| Compound | Method | Result |
|---|---|---|
| the insertion of InCl into H3Si-PH2 | CCSD(T) at the basis limit | entrance-channel well depth 22.05 kJ mol⁻¹; insertion barrier ΔE‡ 162.93 kJ mol⁻¹; reaction energy ΔE 9.28 kJ mol⁻¹ |
| SiH(NH2) insertion into H3Ge-I | ωB97M-V (Psi4) | entrance-channel well depth 13.77 kJ mol⁻¹ |
| insertion of Al(NH2) into the H3CH2Si–NH2 bond | CCSD(T) (PySCF, basis: def2-TZVPD) | entrance-channel well depth 29.43 kJ mol⁻¹ |
| the insertion of GeH2 into H3Si-NH2 | MP2 (PySCF) | entrance-channel well depth 82.10 kJ mol⁻¹; insertion barrier ΔE‡ -0.94 kJ mol⁻¹; reaction energy ΔE -114.95 kJ mol⁻¹ |
| the insertion of AlH into H3CH2Si-SH | CCSD(T) (Psi4, basis: cc-pV(T+d)Z) | entrance-channel well depth 24.18 kJ mol⁻¹ |
| CF2 insertion into H3Si-Cl | CCSD(T) at the basis limit | entrance-channel well depth 5.12 kJ mol⁻¹; insertion barrier ΔE‡ 54.08 kJ mol⁻¹; reaction energy ΔE -87.15 kJ mol⁻¹ |
| the insertion of Al(SiH3) into H3Si-Br | MP2 (Psi4, basis: jun-cc-pV(Q+d)Z) | entrance-channel well depth 22.70 kJ mol⁻¹ |
| insertion of GeH(OH) into the H3Si–NH2 bond | MP2 (Psi4) | entrance-channel well depth 54.52 kJ mol⁻¹ |